Calculated properties

formula	space group	theory	result	lab value
CaMg(CO3)2	P21/c	r2SCAN	density 2.80 g/cm³; cohesive energy 5.89 eV/atom	CaMg(CO3)2 (dolomite, R-3): density 2.85 g/cm³
Ba$_{3}$Fe$_{4}$CrO$_{12}$	R3	r2SCAN+U	largest atomic moment 3.70 μB; magnetisation 0.00 T; lead of parallel spins over the best other order -318 meV per magnetic atom	-